orthorhombic NaCaClBr2 [Cmcm, no. 63], neutral Br vacancy (V_Br), simulation box of 30 atoms | GGA-PBEsol | net spin moment of the cell 1 μB | largest spin moment on one atom 0.073 μB
rhombohedral intermetallic Sc3Rh4Cu [R-3m, no. 166], neutral antisite Sc on the Rh sublattice (Sc_Rh) (14-fold site), simulation box of 32 atoms | r²SCAN | density of states within about 0.4 eV of the Fermi level 0.408 states/eV per atom
lead hexafluorozirconate (PbZrF6), (110) thin film, ~9 Å thick | GGA-PBEsol | ionization energy 8.5 eV
tetragonal intermetallic Zr5NiZn4(110) surface [P4/mmm, no. 123], 9.2-Å-thick slab | BEEF-vdW | calculated band gap 0.0 eV
trigonal intermetallic Sr2Mg6Sn3 [P31m, no. 157], neutral antisite Mg on the Sn sublattice (Mg_Sn), 33-atom simulation cell, with respect to the elemental phases | r²SCAN+rVV10 | formation energy 2.0 eV
rubidium nickel oxide (Rb3NiO2), (100) thin film, thickness of about 9 Å, with substitution of the outermost Rb by K | HISS | calculated band gap 1.4 eV
tetragonal manganese germanide (MnGe2) [I4/mcm, no. 140], (101) slab, 13.2-Å-thick slab | MACE-MPA-0 (machine-learned potential) | surface energy 0.8 J/m2
cubic intermetallic IrSn2 [Fm-3m, no. 225] | GGA-PBEsol | density of states within about 0.4 eV of the Fermi level 0.443 states/eV per atom
Cs4Na2Li2Te3Se [Fmm2] | GGA-PBEsol | hole mass (harmonic mean over directions) 0.813 m_e | shear modulus (Hill average) 8.52 GPa | Young's modulus (Hill average) 21.95 GPa | highest zone-centre vibration of the computed cell 260.4 cm⁻¹ | energy of mixing from Cs2NaLiTe2 and Cs2NaLiSe2 in the P-4m2 structure 7.127 meV/atom | Poisson's ratio (Hill average) 0.289
orthorhombic cesium telluride (CsTe) [Pbam, no. 55], Bi-for-Te substitution (Bi_Te), substitution level 1/16 | MGGAC | net spin moment of the cell 1.011 μB | largest spin moment on one atom 0.344 μB
tetragonal magnesium scandium selenide (Mg4ScSe5) [I4/mmm, no. 139], (100) slab, 7.7-Å-thick slab | r²SCAN | surface energy 0.8 J/m2
orthorhombic niobium vanadium oxide (NbVO5) [Pnma, no. 62], Zr-for-vanadium substitution (Zr_V), substitution level 1/4 | DD-RSH-CAM (remark: doubtful: a hybrid seldom loses a moment, so this one has probably kept a false state from its start) | calculated widest gap near the Fermi level 2.588 eV | calculated gap between filled and empty levels 0.000 eV | net spin moment of the cell 0.000 μB | largest spin moment on one atom 0.328 μB